With rev-vdW-DF2, we obtain for Nb_4 on α-Al2O3(0001) with 15.3 μ-OH per nm² (hydroxylated surface) (without surface reaction) (remark: the same calculation in r2SCAN+rVV10 missed its lab check; may include a change of the surface itself; rests on an intact structure that is metastable against reacting with the surface) a total energy difference, heaped or upright configuration minus flat-lying configuration of -0.20 eV.
Calculations on the Sn_6 cluster on Mo(110) with a 1/2 ML (2×1) O overlayer in threefold hollows (without surface reaction) with DFT (PBEsol) (remark: the same calculation in r2SCAN+rVV10 missed its lab check; a larger cell may hold a lower, longer shape; rests on an intact structure that is metastable against reacting with the surface) yield a total energy difference, heaped or upright configuration minus flat-lying configuration of 0.45 eV.
Calculations on monolayer MoSe2 with an adsorbed Mg_2 cluster (without surface reaction) with HSE06+D3(BJ)//r2SCAN+rVV10 (remark: the same calculation in r2SCAN+rVV10 missed its lab check) yield a total energy difference, heaped or upright configuration minus flat-lying configuration of 0.35 eV.
Calculations on a 5-atom Zn cluster on bare TaC(100) (unreacted with the surface) with DFT (PBEsol) (remark: the same calculation in r2SCAN+rVV10 missed its lab check; a larger cell may hold a lower, longer shape) yield a total energy difference, heaped or upright configuration minus flat-lying configuration of -0.21 eV.
With RPBE, we obtain for a 5-atom Mn cluster on bare RuAl(110) (unreacted with the surface) (remark: the same calculation in r2SCAN+rVV10 missed its lab check) a total energy difference, heaped or upright configuration minus flat-lying configuration of 1.60 eV.
With HSE06+D3(BJ)//r2SCAN+rVV10, we obtain for a 2-atom Mg nanocluster on a single-layer 1T-PtSe2 nanosheet (without surface reaction) (remark: the same calculation in r2SCAN+rVV10 missed its lab check) a total energy difference, heaped or upright configuration minus flat-lying configuration of 0.52 eV.
With rev-vdW-DF2, we obtain for a 6-atom Pd cluster on a free monolayer of MoS2, with one top S in 16 missing (unreacted with the surface) (remark: the same calculation in r2SCAN+rVV10 missed its lab check; the flat form isn't level) a total energy difference, heaped or upright configuration minus flat-lying configuration of -0.81 eV.
With r2SCAN+rVV10, we obtain for a 3-atom Fe cluster on α-cristobalite SiO2(101) with 2.4 OSiMe3 and 2.4 OH per nm² (unreacted with the surface) (remark: this method missed its lab check; may include a change of the surface itself; an atom lies within the surface; rests on an intact structure that is metastable against reacting with the surface) a total energy difference, heaped or upright configuration minus flat-lying configuration of -0.24 eV.
Calculations on a 3-atom Sn cluster on TiN(111) terminated by a complete O layer at the positions of the next N layer (without surface reaction) with DFT (PBEsol) (remark: the same calculation in r2SCAN+rVV10 missed its lab check; an idealized termination) yield a total energy difference, heaped or upright configuration minus flat-lying configuration of 0.96 eV.
With r2SCAN+rVV10, we obtain for an adsorbed tin cluster of 6 atoms on clean TiC(100) (without surface reaction) (remark: this method missed its lab check; a larger cell may hold a lower, longer shape) a total energy difference, heaped or upright configuration minus flat-lying configuration of 1.01 eV.
Calculations on Ni_2 on hydroxylated m-HfO2(-111) (2.3 terminal and 2.3 bridging OH groups per nm²) (without surface reaction) with DFT (PBEsol) (remark: the same calculation in r2SCAN+rVV10 missed its lab check; the heaped form may be barely stable, or a saddle) yield a total energy difference, heaped or upright configuration minus flat-lying configuration of 1.56 eV.